Computed values

the reaction Ta(N(CH3)2)(NH2)* → Ta(N(CH3)2)(NH)* + H* on N-terminated ε-TaN(10-11) by harmonic transition-state theory on r2SCAN+rVV10//rev-vdW-DF2 (remark: the same calculation in rev-vdW-DF2 missed its lab check on barriers) -> log10(k1/s⁻¹), forward step, T = 200 °C 6.9, log10(k1/s⁻¹), forward step, T = 300 °C 8.2, log10(k1/s⁻¹), forward step, T = 400 °C 9.1, lg(k_rev/s⁻¹) at 300 °C, site-normalised, unit coverages -2.2
loss of one H atom from adsorbed CH₂CH₂OH to the Ir(111) surface, leaving CH₂CHOH* and H* by rev-vdW-DF2 -> length of the breaking C-H bond in the transition state 1.67 Å, ν_imag of the transition state (magnitude, slab frozen) 516 cm⁻¹, net Bader charge of the adsorbate at the transition state 0.13 e, ΔZPE‡ (forward) -0.19 eV
missing oxygen atom in amorphous Ga-Zn oxide with an Ga-to-Zn atomic ratio of 1:1, site-averaged by HISS (remark: a learned potential made the glass; not checked against measurements) -> trap depth Ec − Et (2+/0) 0.73 eV, energy of the conduction band minimum relative to the (+2/0) transition level, after any downhill hop at each charge 0.50 eV, EC − ε(+2/0), both charge states at one site 0.98 eV
m-HfO₂, Cᵢ, total magnetization (μB): 0 for q = 0, 1 for q = -1, metastable minimum for q = 0 by r2SCAN (remark: one charge is never the lowest (negative U); such energies were too low in their lab check) -> vertical photoluminescence energy for electron capture at charge 0 0.25 eV, vertical photoionisation energy for electron release from charge state -1 3.07 eV